DFT results

HSE06 gives the complex formed by substitutional carbon and chromium at an interstitial site in diamond cubic Si (lowest-energy configuration for each charge state) (remark: the pair may not be bound) a (0/+1) donor level above the valence band of 0.61 eV, a pressure coefficient of the energy separation from the VBM up to the (+1/0) level of 44 meV/GPa and a pressure coefficient of E_C − ε(+1/0) of -61 meV/GPa.

r²SCAN predicts that an aluminum substitutional on indium in ZB InAs (charge-neutral) has an off-center displacement of Al of 0.00 Å.

r²SCAN with HSE06 band edges + a polaron self-interaction correction predicts that hydrogen at an interstitial site in B-Ta2O5 (space group #15) (dopant-favourable growth limit, μ_H − μ_H(elemental) = -0.71 eV) (remark: a lower state may be missing; not checked against measurements) has a formation energy (charge 0, Fermi level at VBM) of 1.66 eV.

DD-RSH-CAM gives silver at an interstitial site in C (space group #227) a nearest-neighbor Ag-C distance (charge state +1) of 1.76 Å, a nearest-neighbor Ag-C distance (charge state 0) of 1.81 Å and a nearest-neighbor Ag-C distance (charge state -1) of 1.80 Å.

optB88-vdW//rev-vdW-DF2 predicts that cyclo[CH2CH2CH2CH2CH] adsorbed on Al-terminated γ-TiAl(110) (remark: the same calculation in rev-vdW-DF2 missed its lab check) has a formation energy relative to CH4(g) and H2(g) of 3.76 eV.

rev-vdW-DF2 with spin-orbit coupling gives a bilayer of α-In2Se3-type Ga2S3 (fourfold side up) on α-In2Se3-type Ga2S3 (fourfold side down) in AbBcA BcAaB stacking (stacking order: bottom → top, anions: uppercase) (remark: not checked against measurements) a VBM energy at 0.33 of the Γ→M path referenced to the vacuum level above of -5.523 eV, a VBM weight on layer 1 from the bottom of 50 %, a VBM weight on layer 2 from the bottom of 50 %, an energy of the conduction band bottom at the zone centre with the top-side vacuum level set to zero of -3.987 eV, a CBM weight on layer 1 from the bottom of 50 % and a CBM weight on layer 2 from the bottom of 50 %.

r²SCAN predicts that N on O's site in amorphous InGaZnO4 (cooled at 3 K/ps) (charge +1, as N bonded to an O, with O bonded to In at 2.12 Å, In at 2.30 Å, and N bonded to Ga at 1.99 Å, Zn at 2.02 Å, In at 2.12 Å) (remark: a learned potential made the glass) has a bond length d(O-N) of 1.545 Å, a highest harmonic LVM wavenumber of the defect in a rigid host of 760 cm-1, a Bader charge q_Bader of that O of -0.89 e and a Bader charge q_Bader of that N of -0.91 e.

r²SCAN gives an O atom (bonded to 2 Ga and 1 Zn; 3.64 Å from the defect) at an O vacancy (charge +2; the missing O was bonded to 2 In and 1 Zn; nearest metals In at 2.5 Å, In at 2.5 Å, Zn at 2.6 Å, Ga at 2.7 Å and Ga at 3.4 Å) in amorphous In-Ga-Zn oxide (In:Ga:Zn = 2:1:1) (remark: not checked against measurements; a learned potential made the glass; without the cell's charged background, about 0.2 eV higher per unit of positive charge; with the core hole its sign may differ) an initial-state O 1s core-level shift (CLS) from the mean O binding energy in the defect-free film of 0.25 eV and an initial-state ΔBE(O 1s) vs. the same atom without the defect of -0.26 eV.

rev-vdW-DF2 gives gaseous C4H11ClSi (SMILES C[Si](C)(C)CCl) (from the crystal with space group Pna21, 4 formula units per primitive cell) a dipole moment μ of 2.09 D, a harmonic frequency of the softest vibrational mode of 66 cm-1 and a mean bond length ⟨d(Si–C)⟩ of 1.884 Å.

ωB97X-D3(BJ) gives gaseous CF2ClI⁺ (doublet, cation of: chlorodifluoroiodomethane) a Hirshfeld N_α − N_β for the Cl atom of 0.15 and a Hirshfeld N_α − N_β for the I atom of 0.85.

vdW-DF2 predicts that trimethyl(pyrrolidino)silane adsorbed on bare Co(0001) (coverage 0.68 × 10¹⁴ cm⁻², molecular state) (remark: the same calculation in r2SCAN+rVV10 missed its lab check; at best metastable, as a reacted form is lower in r2SCAN+rVV10) has an adsorption energy, negative when adsorption is favourable of -0.67 eV.

RPBE + transition-state theory with a kT/h prefactor gives a C dangling bond on a top-layer C_Si antisite back-bonded to three C atoms near the polar-face SiO2/4H-SiC interface (model 4) (0.9 Å into the 4H-SiC from interface 1, the Si face, (0001), of 4H-SiC against SiO2, total charge 0, reaction: C• + HCl → C-Cl + H) (remark: one path at one site in one model; not checked against measurements) a log₁₀ of the forward reaction rate (s⁻¹) including zero-point energy at 125 °C of -2.6 and a log₁₀ of the forward reaction rate (s⁻¹) including zero-point energy at 400 °C of 3.9.

B2GP-PLYP-D3(BJ)//ωB97X-D3(BJ) gives dissociative electron attachment to gas-phase ReOF4 yielding F⁻ and ReOF3 (remark: not checked against measurements) a thermochemical threshold at 0 K of 1.40 eV.

r²SCAN+rVV10//rev-vdW-DF2 gives the elementary step CH3CH2CH2C* + * → CH3CH2CHC* + H* on Mo3Si(110) with Si termination (remark: not checked against measurements) a ΔE_r (each adsorbed species calculated separately) of 0.18 eV.

ωB97M-V/SMD//B3LYP-D4 predicts that aqueous-phase silicon–nitrogen bond scission by HF with H3O⁺ participation in silicon oxynitride modeled as the Si(OSiH3)2(NH2)-NHSiH3 cluster (1 M pre-complexed etchant, +3 explicit H2O, associative route) (remark: this method missed its lab check; probably overstates the barrier, as another protonated group would leave first; another path, with a much lower barrier, may be taken instead; ωB97M-V's Si-N barriers are far below those from measured etch rates) has a Gibbs free energy barrier at 25 °C (largest rise from the reactants or any preceding minimum) of 31.5 kJ/mol and a log10 of the reaction rate per bond in 1/s from the Eyring equation at 25 °C with the preassociated etchant complex at 1 M of 7.3.

ωB97M-V//ωB97X-D3(BJ) predicts that gaseous SnHI2 (name: hydridodiiodotin) has a Sn 5p character of the orbital vacated on vertical ionization of 37 %, an I 5p character of the orbital vacated on vertical ionization of 36 %, a Sn 5s character of the orbital vacated on vertical ionization of 17 %, a H 1s character of the orbital vacated on vertical ionization of 7 % and a root-mean-square orbital radius r_rms of the electron removed by vertical ionization of 2.3 Å.